Calculated properties

[PBE0-D3(BJ)//ωB97X-D3(BJ)] the gas-phase protolysis Ru(dmpd)2 + CH3OH → Ru(CH3O)(dmpd) + Hdmpd, Hdmpd: 2,4-dimethyl-1,3-pentadiene, dmpd: 2,4-dimethylpentadienyl (remark: the same calculation in ωB97M-V missed its lab check on activation energies; the saddle lies below the separated products): activation enthalpy at 298 K (from separated reactants, singlet path) = 57.9 kJ/mol
[PBE0-D3(BJ)//ωB97X-D3(BJ)] gas-phase abstraction from Ta(CH₃)₃Cl₂ by NH₂ to form Ta(CH₂)(CH₃)₂Cl₂ and NH₃ (remark: the same calculation in ωB97M-V missed its lab check on activation energies): activation enthalpy at 298 K (from separated reactants, doublet path) = 10.8 kJ/mol
[PBE0-D3(BJ)//ωB97X-D3(BJ)] gas-phase protonolysis of (EtCp)Rh(CO)2 by HBr, giving RhBr(CO)₂ and EtCpH, EtCpH: 1-ethylcyclopentadiene (remark: the same calculation in ωB97M-V missed its lab check on activation energies; the saddle lies below the separated products): activation enthalpy at 298 K (from separated reactants, singlet path) = 64.0 kJ/mol
[PW6B95-D3(BJ)//ωB97X-D3(BJ)] gas-phase oxidative addition RhCp(CO) + H2S → RhHCp(SH)(CO) (remark: the same calculation in ωB97M-V missed its lab check on activation energies): activation enthalpy at 298 K (from separated reactants, singlet path) = -96.6 kJ/mol
[PW6B95-D3(BJ)//ωB97X-D3(BJ)] the gas-phase reaction Hf(CH3O)(MeCp)2(CH3) + SiH3OSiOSiH3 → Hf(Si(CH3)(OSiH3)2)(CH3O)(MeCp)2, second reactant: a molecular model of a twofold Si, which is a silylene; surface modeled: silica (remark: not checked against measurements): activation enthalpy at 298 K (from separated reactants, singlet path) = -21.3 kJ/mol
[PW6B95-D3(BJ)//ωB97X-D3(BJ)] gas-phase ligand-exchange reaction GeH₃Cl + BH₃ → GeH₄ + BH₂Cl (remark: not checked against measurements): activation enthalpy at 298 K (from separated reactants, singlet path) = 28.1 kJ/mol
[r²SCAN-D4//ωB97X-D3(BJ)] homogeneous gas-phase protolytic reaction between Ga(C₂H₅)(NH₂)₂ and NH₃ producing Ga(NH₂)₃ and C₂H₆ (remark: the same calculation in ωB97M-V missed its lab check on activation energies): activation enthalpy at 298 K (from separated reactants, singlet path) = 87.5 kJ/mol
[ωB97M-V//ωB97X-D3(BJ)] vapor-phase oxidative addition (OA) step RhCl₃ + H₂S → RhH(SH)Cl₃ (remark: this method missed its lab check on activation energies; a ground state's spin is unsure): activation enthalpy at 298 K (from separated reactants, singlet path) = 65.5 kJ/mol
[PBE0-D3(BJ)//ωB97X-D3(BJ)] RhCl₃ + SiH₃N(CH₃)₂ → Rh(N(CH₃)₂)Cl₂ + SiH₃Cl (ligand exchange, gas phase) (remark: not checked against measurements; a ground state's spin is unsure): activation enthalpy at 298 K (from separated reactants, triplet path) = -73.6 kJ/mol
[ωB97M-V//ωB97X-D3(BJ)] protolysis reaction ZrCl₄(g) + (CH₃)₃CNH₂(g) → Zr((CH₃)₃CNH)Cl₃(g) + HCl(g) (remark: this method missed its lab check on activation energies; the saddle lies below the separated products): activation enthalpy at 298 K (from separated reactants, singlet path) = 50.3 kJ/mol
[PW6B95-D3(BJ)//ωB97X-D3(BJ)] gas-phase protonolysis RuOF₄ + HN(CH₃)₂ → RuO(N(CH₃)₂)F₃ + HF (remark: the same calculation in ωB97M-V missed its lab check on activation energies): activation enthalpy at 298 K (from separated reactants, singlet path) = -58.9 kJ/mol
[PW6B95-D3(BJ)//ωB97X-D3(BJ)] protolysis reaction SnCl₄(g) + CH₃C(O)OH(g) → Sn(CH₃C(O)O)Cl₃(g) + HCl(g) (remark: the same calculation in ωB97M-V missed its lab check on activation energies): activation enthalpy at 298 K (from separated reactants, singlet path) = 41.0 kJ/mol
[r²SCAN-D4//ωB97X-D3(BJ)] insertion reaction CrO₂Cl₂ + SiF₂ → CrO₂(SiClF₂)Cl in the gas phase (remark: the same calculation in ωB97M-V missed its lab check on activation energies): activation enthalpy at 298 K (from separated reactants, singlet path) = 2.5 kJ/mol
[ωB97M-V//ωB97X-D3(BJ) (ωB97X-V for some structures)] gas-phase addition reaction between MoO₂(acac)2 and SiH₄ that gives Mo(SiH₃O)(acac)2(OH), acac: acetylacetonate (remark: not checked against measurements): activation enthalpy at 298 K (from separated reactants, singlet path) = 138.0 kJ/mol
[PW6B95-D3(BJ)//ωB97X-D3(BJ)] the gas-phase abstraction Ti(CH3)Cl3 + CH3 → Ti(CH3)Cl2 + CH3Cl (remark: the same calculation in ωB97M-V missed its lab check on activation energies): activation enthalpy at 298 K (from separated reactants, doublet path) = 47.0 kJ/mol
[PW6B95-D3(BJ)//ωB97X-D3(BJ)] gas-phase ligand-exchange reaction YCl₃ + SiH₂I₂ → YCl₂I + SiH₂ClI (remark: not checked against measurements): activation enthalpy at 298 K (from separated reactants, singlet path) = 1.2 kJ/mol
[PBE0-D3(BJ)//ωB97X-D3(BJ)] gas-phase silylation Pt(MeCp)(CH3)3 + SiHCl3 → Pt(SiCl3)(MeCp)(CH3)2 + CH4 (remark: not checked against measurements; part of the path wasn't followed, so the barrier may be higher): activation enthalpy at 298 K (from separated reactants, singlet path) = 105.3 kJ/mol
[PBE0-D3(BJ)//ωB97X-D3(BJ)] gas-phase protolysis Mo(CH2CHCH2)Cp(CO)2 + HN(CH3)2 → Mo(N(CH3)2)Cp(CO)2 + CH3CHCH2 (remark: the same calculation in ωB97M-V missed its lab check on activation energies): activation enthalpy at 298 K (from separated reactants, singlet path) = 95.8 kJ/mol
[CCSD(T)//ωB97X-D3(BJ)] homogeneous gas-phase protolytic reaction between Ti(CH₃)Cl₃ and N₂H₄ producing Ti(NH₂NH)Cl₃ and CH₄ (remark: the same calculation in ωB97M-V missed its lab check on activation energies; its basis overbinds saddles with such heavy atoms, so the barrier is probably too low): activation enthalpy at 298 K (from separated reactants, singlet path) = 20.0 kJ/mol
[ωB97M-V//ωB97X-D3(BJ)] gas-phase reaction HfCp2Cl2 + cyclo[NHSiH2NHSiH2] → Hf(NHSiH2NHSiH2(cyclo[CHCHCHCHCH]))CpCl2, second reactant: a molecular model of a silazane ring of two Si; surface modeled: silicon nitride (remark: not checked against measurements; another of the model's groups binds in the highest saddle, which may lie too low; a structure keeps a stray imaginary mode; part of the path wasn't followed, so the barrier may be higher): activation enthalpy at 298 K (from separated reactants, singlet path) = 76.9 kJ/mol
[ωB97M-V//ωB97X-D3(BJ)] the gas-phase insertion SiBr4 + SiF2 → SiBr3SiBrF2 (remark: this method missed its lab check on activation energies): activation enthalpy at 298 K (from separated reactants, singlet path) = 66.3 kJ/mol
[PW6B95-D3(BJ)//ωB97X-D3(BJ)] gas-phase abstraction from TaF₅ by GeH₃ to form TaF₄ and GeH₃F (remark: the same calculation in ωB97M-V missed its lab check on activation energies; the saddle lies below the separated products; strong spin-orbit coupling is left out): activation enthalpy at 298 K (from separated reactants, doublet path) = 27.8 kJ/mol
[PW6B95-D3(BJ)//ωB97X-D3(BJ)] gas-phase abstraction WH2Cp2 + Br → WHCp2 + HBr (remark: the same calculation in ωB97M-V missed its lab check on activation energies; the saddle lies below the separated products; strong spin-orbit coupling is left out): activation enthalpy at 298 K (from separated reactants, doublet path) = -87.3 kJ/mol
[PBE0-D3(BJ)//ωB97X-D3(BJ) (ωB97X-V for some structures)] gas-phase silyl group transfer between MoI₄ and SiHCl₃ producing Mo(SiCl₃)I₃ and HI (remark: not checked against measurements): activation enthalpy at 298 K (from separated reactants, triplet path) = 102.2 kJ/mol